Calculated properties

compound; theory; remark; result
Rb₂O(111) (Fm3̄m)/Na₂HgO₂(001) (I4/mmm) junction, coincidence cell 3; r²SCAN+rVV10; -; "work of separation 0.230 J/m²; shortest distance across 3.01 Å; interface dipole -0.313 eV"
KI(110) (Fm3̄m)/K₃P(0001) (P6₃/mmc) junction; r²SCAN+rVV10; -; "work of separation 0.324 J/m²; shortest distance across 3.15 Å; interface dipole 0.0995 eV"
Cmcm NaAlF4(010) on P4/nmm WO3(001); r²SCAN+rVV10; -; "work of separation 0.184 J/m²; shortest distance across 2.44 Å; interface dipole 0.332 eV"
AlF₃(101̄1) (R3̄c)/Ga₂O₃(0001) (R3̄c) junction; r²SCAN+rVV10; -; "work of separation 1.15 J/m²; shortest distance across 1.82 Å; interface dipole 3.59 eV"
LiBr(100) (Fm3̄m)/SnO(001) (P4/nmm) junction; r²SCAN+rVV10; -; "work of separation 0.365 J/m²; shortest distance across 3.13 Å; interface dipole 0.0625 eV"
CaF₂(111) (Fm3̄m)/Li₂O(111) (Fm3̄m) junction; r²SCAN+rVV10; -; "work of separation 0.271 J/m²; shortest distance across 2.18 Å; interface dipole 0.0120 eV"
YB₁₂(110) (Fm3̄m)/C(100) (Fd3̄m) junction, coincidence cell 3; r²SCAN+rVV10; this method failed a lab check: work of separation; work of separation 5.34 J/m²
Fm-3m BaSe(100) on Fm-3m BaS(100), fit 2; r²SCAN+rVV10; -; "work of separation 0.337 J/m²; shortest distance across 3.66 Å; interface dipole 0.123 eV"
GaAs(110) (F4̄3m)/InP(110) (F4̄3m) junction; r²SCAN+rVV10; -; "work of separation 1.69 J/m²; shortest distance across 2.37 Å; interface dipole 0.0699 eV"
SrTiO₃(110) (Pm3̄m)/AlGaAs₂(100) (P4̄m2) [zincblende (110)] junction; r²SCAN+rVV10; -; "work of separation 1.72 J/m²; shortest distance across 1.81 Å; interface dipole -1.64 eV"
Li₃Sb(111) (Fm3̄m)/Mg₂Sn(111) (Fm3̄m) junction; r²SCAN+rVV10; -; "work of separation 1.16 J/m²; shortest distance across 2.81 Å; interface dipole -0.473 eV"
ZnS(110) (F4̄3m)/Ba₂TiO₄(101̄) (P2₁/c) junction; r²SCAN+rVV10; -; "work of separation 0.832 J/m²; shortest distance across 1.93 Å; interface dipole 1.55 eV"